r²SCAN+D3(BJ) gives LaYAl2O6 (R32) (+2.4% uniaxial strain along [11-20]) a long-wavelength refractive index (mean over directions) of 2.038.